Simulation summary

Formula  Symmetry  Case  Method  Remark  Result  experiment
M'-lutetium orthotantalate  P2/c  biaxial ε<sub>∥</sub> = -2.4%, (100) plane  hybrid DFT (HSE06)  -  calculated minimum direct band gap 5.943 eV  -
ThSe<sub>2</sub>Cl<sub>2</sub>  C2/m  biaxial ε<sub>∥</sub> = -3%, (001) plane  DD-r2SCANH  -  calculated minimum direct band gap 2.835 eV  -
Ga<sub>4</sub>In<sub>3</sub>P<sub>6</sub>As  R3m  biaxial ε<sub>∥</sub> = +1.5%, (0001) plane  DSH  -  calculated minimum direct band gap 1.502 eV  -
AlSc<sub>2</sub>Y<sub>2</sub>N<sub>5</sub>  R3m  under uniaxial strain of +2% in the [1-100] direction, other dimensions fixed  revTPSS  doubtful: the gap is so narrow that the bands may be crossed or inverted  calculated minimum direct band gap 0.964 eV  -
Ge2Si  P-3m1  -1.5% biaxial strain in the (0001) plane  r2SCANh  -  calculated minimum direct band gap 1.373 eV  -
GaAl<sub>2</sub>InP<sub>2</sub>Sb<sub>2</sub>  Pm  -  MS0  -  calculated minimum direct band gap 0.587 eV  -
SnGaKS<sub>4</sub>  I-4  -  r2SCAN+D3(BJ)  -  calculated minimum direct band gap 2.962 eV  SnGaKS4 (cubic, Pa-3): band gap = 2.1 eV
Cd3ZnS4  P-43m  at 1.5 GPa  B3LYP  -  calculated minimum direct band gap 2.694 eV  -
ZnHg<sub>4</sub>S<sub>5</sub>  I-4m2  -  PBE0  -  calculated minimum direct band gap 1.396 eV  -
BiSnO<sub>2</sub>I  I4mm  -  DD-r2SCANH  -  calculated minimum direct band gap 2.902 eV  -
Ga<sub>7</sub>P<sub>5</sub>Sb<sub>2</sub>  R3m  -  HISS  -  calculated minimum direct band gap 0.900 eV; orientationally averaged effective hole mass (harmonic average) 0.205 mₑ  -
Na2HgSiS3Se  Cm  -  B1WC  -  calculated minimum direct band gap 2.616 eV  -
LuLiOS  P4/nmm  cell parameters taken from LiLaOS  hybrid DFT (HSE06)  -  calculated minimum direct band gap 3.619 eV  -
InAl2As3  Imm2  -  hybrid DFT (HSE06)  -  calculated minimum direct band gap 1.909 eV  -
Hg<sub>2</sub>Cd<sub>3</sub>Te<sub>5</sub>  R3m  -  M08-HX  -  calculated minimum direct band gap 3.025 eV  -
BiAgLi<sub>2</sub>Br<sub>6</sub>  R3  -  DFT (PBEsol)  -  calculated minimum direct band gap 2.736 eV  -